DFT results

At the r²SCAN shifted to the HSE06 gap with spin–orbit coupling level, the cesium bismuth vanadium oxide Cs3BiV2O8 in P-3m1, no. 164 shows a zero-frequency electronic refractive index of 1.98, an electronic dielectric constant of 3.90, a real refractive index (589 nm) of 2.04, a long-wavelength refractive-index anisotropy of 0.009, a birefringence at a wavelength of 589 nm of 0.019 and a V_d of 20.
At the r²SCAN+rVV10 shifted to the HSE06 gap level, Li2Cu2Br5 in P-1 shows a zero-frequency electronic refractive index of 2.81, an electronic dielectric constant of 7.87, a long-wavelength refractive-index anisotropy of 1.589, a birefringence at a wavelength of 589 nm of 1.775, a direct absorption edge (α = 1 μm⁻¹) of 0.75 eV and a calculated onset energy in excess of the band gap E_g of 0.04 eV.
At the r²SCAN shifted to the HSE06 gap level, Bi3Mg2Sb3O14 in R-3m shows a zero-frequency electronic refractive index of 2.14, an electronic dielectric constant of 4.57, a real refractive index (589 nm) of 2.20, a long-wavelength refractive-index anisotropy of 0.003, a birefringence at a wavelength of 589 nm of 0.005 and a V_d of 26.
At the r²SCAN+rVV10 shifted to the HSE06 gap level, C8H4ClN2OTl in P21/c, no. 14 shows a zero-frequency electronic refractive index of 1.95, an electronic dielectric constant of 3.79, a real refractive index (589 nm) of 2.03, a long-wavelength refractive-index anisotropy of 0.307, a birefringence at a wavelength of 589 nm of 0.343 and a V_d of 15.